{"formula": "BaCa2Rh", "sg": "Cmcm", "xc": "r²SCAN", "interband contribution to ε2 at 3 eV": 7.5, "interband contribution to ε2 at 5 eV": 2.6}